Q: What does DFT-r2SCAN give for Zn3PrBi2 [P-3m1, #164] (+3.6% biaxial strain parallel to (0001), zero out-of-plane strain)?
A: The density of states within about 0.2 eV of the Fermi level is 0.905 states/eV per atom, the spin polarisation near the Fermi level is 67.57 % and the largest spin moment on one atom is 2.144 μB.

Task: estimate the DFT-PBEsol result for Sc2MnNi2 [Immm, #71] (remark: not the ground state).
Answer: density of states within about 0.2 eV of the Fermi level 1.036 states/eV per atom, spin polarisation near the Fermi level -10.54 % and largest spin moment on one atom 2.811 μB

Task: estimate the DFT-HSE06 result for V6C3B [R3, #146].
Answer: density of states within about 0.2 eV of the Fermi level 0.298 states/eV per atom

Task: estimate the DFT-r2SCAN result for Y3B [R-3m, #166].
Answer: density of states within about 0.2 eV of the Fermi level 1.754 states/eV per atom and mean Fermi velocity 1.730 10⁵ m/s

Task: estimate the SCAN result for MoRh8 [I4/mmm, #139] ((001) biaxial strain, ε = -3%).
Answer: density of states within about 0.2 eV of the Fermi level 0.957 states/eV per atom

Task: estimate the DFT-PBEsol result for LaIn3 [Pm-3m] (remark: doubtful).
Answer: density of states within about 0.2 eV of the Fermi level 0.601 states/eV per atom and mean Fermi velocity 4.616 10⁵ m/s

Task: estimate the rSCAN result for RbSbV2O6 [I-42m, #121].
Answer: density of states within about 0.2 eV of the Fermi level 0.356 states/eV per atom, spin polarisation near the Fermi level 100 % and largest spin moment on one atom 1.098 μB

Task: estimate the DFT (LDA) result for CrRh3 [Pm-3m] (+2% biaxial strain in the (001) plane, other dimensions held).
Answer: density of states within about 0.2 eV of the Fermi level 0.951 states/eV per atom, mean Fermi velocity 4.763 10⁵ m/s, spin polarisation near the Fermi level 39.44 %, largest spin moment on one atom 1.483 μB, magnetocrystalline anisotropy (positive for an easy axis) -0.006 meV/atom and magnetocrystalline anisotropy per volume (positive for an easy axis) -0.078 MJ/m³

Q: What does LAK give for CeCo3B2 [P6/mmm, #191]?
A: The density of states within about 0.2 eV of the Fermi level is 0.480 states/eV per atom.

Q: What does DFT-PBEsol give for Zr4FeNiSb2 [Pm, #6]?
A: The density of states within about 0.2 eV of the Fermi level is 0.796 states/eV per atom.

Task: estimate the revTPSS result for ZrNbSe4 [P2/m, #10].
Answer: density of states within about 0.2 eV of the Fermi level 0.439 states/eV per atom

Task: estimate the DFT-r2SCAN result for Sn3Si2 [R-3m, #166] (under an applied pressure of 1.5 GPa).
Answer: density of states within about 0.2 eV of the Fermi level 0.029 states/eV per atom

Q: What does DFT-r2SCAN give for VPdAu6 [C2/m, #12]?
A: The density of states within about 0.2 eV of the Fermi level is 0.464 states/eV per atom, the spin polarisation near the Fermi level is 19.30 % and the largest spin moment on one atom is 2.409 μB.

Task: estimate the vdW-DF-C09 result for Ti5In4 [I4/mmm].
Answer: density of states within about 0.2 eV of the Fermi level 0.767 states/eV per atom

Task: estimate the optB86b-vdW result for VFeIrNi [Pmmm, #47] ((001) biaxial strain, ε = +1%) (remark: doubtful).
Answer: density of states within about 0.2 eV of the Fermi level 0.640 states/eV per atom, mean Fermi velocity 3.128 10⁵ m/s, spin polarisation near the Fermi level -39.34 % and largest spin moment on one atom 2.012 μB

Q: What does PBEsol+SOC give for MnGaAl2 [I4/mmm, #139]?
A: The density of states within about 0.2 eV of the Fermi level is 0.357 states/eV per atom, the largest spin moment on one atom is 1.915 μB and the largest orbital moment on one atom, in size is 0.008 μB.

Task: estimate the DFT-PBEsol result for Ir2NiCu2Al5 [Cm, #8] ((010) biaxial strain, ε = -3%).
Answer: density of states within about 0.2 eV of the Fermi level 0.378 states/eV per atom, energy relative to the unstrained cell 26.25 meV/atom and mean in-plane stress, positive in tension -10.58 GPa

Q: What does MS-B86bl give for V2CO [P6_3/mmc, #194] (under +1.2% shear between [0001] and [1-100])?
A: The density of states within about 0.2 eV of the Fermi level is 0.540 states/eV per atom.

Task: estimate the DFT-r2SCAN result for Hf5MoCo4 [P4/mmm, #123] (under +1.5% shear between [100] and [001]).
Answer: density of states within about 0.2 eV of the Fermi level 0.572 states/eV per atom, spin polarisation near the Fermi level 31.41 %, largest spin moment on one atom 1.411 μB, energy relative to the unstrained cell 0.865 meV/atom and shear stress 1.116 GPa

Task: estimate the DFT-r2SCAN result for CaAg2 [P6/mmm].
Answer: density of states within about 0.2 eV of the Fermi level 0.351 states/eV per atom, mean Fermi velocity 8.592 10⁵ m/s, shear modulus (Hill average) 17.15 GPa, Young's modulus (Hill average) 45.96 GPa, elastic constant C11 95.99 GPa and elastic constant C12 66.00 GPa

Task: estimate the DFT-r2SCAN result for NbW2AgAl5 [C2] (-0.5% biaxial strain in the (100) plane).
Answer: density of states within about 0.2 eV of the Fermi level 0.506 states/eV per atom, energy relative to the unstrained cell 0.446 meV/atom and mean in-plane stress, positive in tension -0.903 GPa

Task: estimate the DFT (LDA) result for YSi2 [P6/mmm, #191] (under +2.25% shear between [1-100] and [11-20]).
Answer: density of states within about 0.2 eV of the Fermi level 0.581 states/eV per atom and mean Fermi velocity 6.814 10⁵ m/s

Task: estimate the WC result for In3Al2As5 [C2/m, #12].
Answer: density of states within about 0.2 eV of the Fermi level 0.499 states/eV per atom

Q: What does r2SCAN+rVV10 give for B20 RhGe?
A: The density of states within about 0.2 eV of the Fermi level is 0.249 states/eV per atom.

Q: What does DFT (LDA) give for IrCu4Ag [P3m1] (+3% uniaxial strain along [11-20], other dimensions held) (remark: doubtful: the average over energy may be far from the value at the Fermi level itself, and can even change the other way)?
A: The density of states within about 0.2 eV of the Fermi level is 0.519 states/eV per atom.

Task: estimate the r2SCAN+rVV10 result for Na4SrCS [P-6m2, #187].
Answer: density of states within about 0.2 eV of the Fermi level 0.195 states/eV per atom

Q: What does revTPSS give for Hf2ZrTiSi4 [Pm, #6] (-1.5% uniaxial deformation along [100])?
A: The density of states within about 0.2 eV of the Fermi level is 0.254 states/eV per atom.

Task: estimate the SCAN result for B11 TiAu [P4/nmm, #129] (+0.8% uniaxial deformation along [001]).
Answer: density of states within about 0.2 eV of the Fermi level 0.501 states/eV per atom, mean Fermi velocity 4.213 10⁵ m/s, energy relative to the unstrained cell 0.548 meV/atom and uniaxial stress, positive in tension 1.437 GPa

Task: estimate the HSE12s+SOC result for Pt4AgPdGe2 [Cm, #8].
Answer: density of states within about 0.2 eV of the Fermi level 0.293 states/eV per atom

Q: What does DFT-r2SCAN give for Y2ScInN [P4/mmm, #123]?
A: The density of states within about 0.2 eV of the Fermi level is 0.463 states/eV per atom, the shear modulus (Hill average) is 72.78 GPa, the Young's modulus (Hill average) is 174.8 GPa, the elastic constant C11 is 198.0 GPa, the elastic constant C12 is 36.11 GPa and the elastic constant C13 is 56.31 GPa.

Task: estimate the DFT (LDA) result for Sc2InTe [P6_3/mmc, #194].
Answer: density of states within about 0.2 eV of the Fermi level 0.657 states/eV per atom

Task: estimate the DFT-HSE06 result for HfTi2C2 [P3m1] (at 2.5 GPa).
Answer: density of states within about 0.2 eV of the Fermi level 0.221 states/eV per atom